Simulation summary

Calculations on the (001) face of VNiGe (No. 11) (6.7 Å thick) with HSE06 yield a calculated band gap of 0.0 eV.
Calculations on the (010) surface of sigma-Ni2P2O7 (P21/c) (4.9 Å film) with r2SCAN+rVV10 (remark: not the ground state) yield a calculated band gap of 1.9 eV.